Simulation summary

Within r2SCAN, the (101̄1) face of HfTi₂C₂ (R3̄m, no. 166) (Ti-terminated, with C and Hf beneath) is found to have an E_surf of 3.21 J/m^2.

Within r2SCAN, the (116) face of CuGa₂AsSe₂ (I4̄m2, no. 119) (CuGa₂AsSe₂-terminated, with CuGa₂AsSe₂ beneath) is found to have an E_surf of 0.51 J/m^2.

The (111̄) face of C₆H₈MnO₄ (C2/c, no. 15) (H-terminated, with H and MnHO beneath) was studied in r²SCAN+rVV10, where its E_surf equals 0.37 J/m^2.

The (101) face of LuCu₂Si₂ (I4/mmm, no. 139) (terminated by half a layer of Lu, with Cu beneath) was studied in r2SCAN, where its E_surf equals 1.73 J/m^2.

The (101̄0) face of low-pressure magnesium boron nitride (Mg₂N-terminated, with Mg₂B₂N₄ beneath) was studied in r2SCAN, where its E_surf equals 1.10 J/m^2.

The (213̄0) face of BaTaS₃ (P6₃/mmc, no. 194) (terminated by half a layer of S, with S (out of BaS), Ba (out of BaS), half a layer of S and 2 Ta beneath) was studied in r2SCAN, where its E_surf equals 0.34 J/m^2.

Within r2SCAN, the (10-10) surface of hexagonal MnPtGa (P63/mmc) (ending in half a plane of Mn over PtGa) is found to have an E_surf of 1.75 J/m^2.

Within r2SCAN, the (210) face of KMnO₄ (potassium manganate(VII)) (Pnma, no. 62) (O-terminated, with O and KMnO₂ beneath) is found to have an E_surf of 0.15 J/m^2.

Within r2SCAN, the (111) face of La₂NiRuO₆ (P2₁/c, no. 14) (terminated by 4 O, with O beneath) is found to have an E_surf of 1.31 J/m^2.

The (10-11) surface of ZrMn6Ge6 (P6/mmm) (ending in 2 Ge over 3 Mn) was studied in r2SCAN, where its E_surf equals 1.45 J/m^2.

Within r2SCAN, the (112) face of SrSi(AsO₄)₂ (C2/m, no. 12) (O-terminated, with O and As beneath) is found to have an E_surf of 0.62 J/m^2.

The (0001) surface of Zr5GaSn3 (P63/mcm) (ending in half a plane of Zr2Ga over Zr3Sn3) was studied in r2SCAN, where its E_surf equals 1.70 J/m^2.

The (100) face of monoclinic wolframite-type copper(II) tungstate (P2/c, no. 13) (terminated by half a layer of Cu, with O beneath) was studied in r2SCAN, where its E_surf equals 0.82 J/m^2.

Within r2SCAN, the (010) surface of CaB4O7 (Pmn21) (ending in 2 O over CaB2) is found to have an E_surf of 0.93 J/m^2.

The (001) face of Ag₂HgSnS₄ (I4̄2m, no. 121) (terminated by half a layer of Ag, with 2 S beneath) was studied in r²SCAN+rVV10, where its E_surf equals 0.39 J/m^2.

The (110) face of MnAl₆ (Cmcm, no. 63) (Al-terminated, with 2 Al beneath) was studied in r2SCAN, where its E_surf equals 1.30 J/m^2.

The (101̄1) face of LaAu₂ (P6/mmm, no. 191) (Au-terminated, with La beneath) was studied in r2SCAN, where its E_surf equals 0.82 J/m^2.

Within r2SCAN, the (100) face of monoclinic silver(I) carbonate (terminated by 2 O, with 2 Ag beneath) is found to have an E_surf of 0.34 J/m^2.

Within r²SCAN+rVV10, the (001) surface of C8H7NdO9 (P-1) (ending in O (out of HO) over O, half a plane of C, H, H (out of HO) and HO) is found to have an E_surf of 0.42 J/m^2.

Within r²SCAN+rVV10, the (001) face of Sr₂CaSnTe₄ (P2/m, no. 10) (terminated by half a layer of SrSn, with 2 Te beneath) is found to have an E_surf of 0.65 J/m^2.

The (102) face of BaAgSF (P4/nmm, no. 129) (AgF-terminated, with BaS beneath) was studied in r2SCAN, where its E_surf equals 0.49 J/m^2.

The (001) face of Ca₄Ni₃(CN)₂C (C2/m, no. 12) (Ca-terminated, with N beneath) was studied in r2SCAN, where its E_surf equals 0.76 J/m^2.

The (112) face of AgPtTeO₆ (C2/c, no. 15) (terminated by 2 O, with 2 O and PtTe beneath) was studied in r2SCAN, where its E_surf equals 0.92 J/m^2.

The (12-32) surface of Ba3LaInO6 (R-3c) (ending in half a plane of La2O2 over O, Ba and 2 O) was studied in r2SCAN, where its E_surf equals 0.88 J/m^2.